Computed values

Q: What does transition-state theory on r2SCAN+rVV10 give for the reaction O-H* + RuCpEt(CO)2 → O-Ru(C5H5)(CO)2* + C2H6 (RuCpEt(CO)2 = dicarbonyl(cyclopentadienyl)(ethyl)ruthenium) at a full inhibitor layer of (dimethylamino)trimethylsilane (bound by SiMe3(NMe2) + H* → SiC3H9* + C2H7N; 2.8 per nm²), less one molecule per cell, on amorphous SiO₂ film surface with an areal OH density of 4.1/nm² (1.45 nm² cell, gas at 10 Pa) (remark: not checked against measurements; a spectator ligand has slipped on or left its metal; one patch of a glass that a learned potential made; the slab has a lower form; with estimated vibrations)?
A: The log10 of the first-order pre-exponential factor for reaction of the adsorbed species in s⁻¹ at 250 °C is 12.8 and the log10 k_fwd (k_fwd in s⁻¹, adsorbed reactant) at 250 °C is -12.3.

Q: What does HSE06 on r2SCAN geometries give for an O atom (bonded to 1 Ga and 3 Zn at 1.90 to 2.13 Å) in In-Ga-Zn oxide (amorphous, 1:1:4 metal atomic ratio) (defect-free, quenched sample 1) (remark: such values missed their lab check; a learned potential made the glass)?
A: The NQCC C_Q for ¹⁷O is -2.36 MHz.

Task: estimate the scalar-relativistic Hartree-Fock result for an isolated pair of neutral H and Li atoms (lowest electronic state found, relative to the separate atoms) (remark: not checked against measurements).
Answer: interatomic potential at 0.05 Å 692.5 eV, interatomic potential at 0.07 Å 452.2 eV, interatomic potential at 0.1 Å 277.7 eV, interatomic potential at 0.125 Å 200.2 eV, interatomic potential at 0.15 Å 151.2 eV and interatomic potential at 0.2 Å 95.12 eV

Q: What does r2SCAN+rVV10 give for Pca2₁ HfO₂ with 12.5% Al on cation sites and 6.25% F on anion sites (stress-free, one quasi-random Hf28Al4O60F4 cell, single domain, axis 1 the long one and 3 along the polarization as counted from fluorite) (remark: not checked against measurements; a more distorted form of the stress-free polar phase is lower)?
A: The 33 component of the piezoelectric stress tensor e is -1.67 C/m², the 31 component of the piezoelectric stress tensor e is -3.15 C/m², the 32 component of the piezoelectric stress tensor e is -1.96 C/m², the 15 component of the piezoelectric stress tensor e is -0.58 C/m² and the 24 component of the piezoelectric stress tensor e is 0.45 C/m².

Q: What does RPBE//rev-vdW-DF2 give for the reaction CH3O* → CH3* + O* on Si-terminated C54-TiSi2(111)?
A: The transition-state energy relative to the adsorbed reactant is 1.38 eV.

Q: What does r2SCAN+rVV10 give for 2,2,6,6-tetramethyl-3,5-heptanedione (enol) adsorbed on Si0.5Ge0.5(100)-(2×1), with one H on each dimer atom (coverage 0.41 per nm², intact) (remark: one random arrangement of the alloy; at best metastable, as a reacted form is lower in r2SCAN+rVV10)?
A: The Bader charge on the adsorbate (net, positive for electron loss) is -0.02 e and the ΔE_vac on adsorption is -0.19 eV.

Q: What does r2SCAN+rVV10 give for the reaction SiH3(g) + H* → SiH4(g) (abstraction by a radical) at a surface Ge atom on H-covered Ge(111) (1.25 nm² cell) (remark: not checked against measurements; its electronic state is in doubt)?
A: The reaction energy to the adsorbed product state, referenced to the separated reactants, before desorption is -0.98 eV and the E_des of the gaseous product is 0.15 eV.

Q: What does optB88-vdW//r2SCAN+rVV10 give for pentakis(dimethylamido)tantalum adsorbed on a full inhibitor layer of bis(dimethylamino)dimethylsilane (bound by SiMe2(NMe2)2 → SiC6H17N2* + ½ H2; 1.9 per nm²), less one molecule per cell, on clean ruthenium (0001) surface (1.57 nm² cell) (remark: not checked against measurements)?
A: The non-dissociative adsorption energy (negative if bound) is -1.41 eV.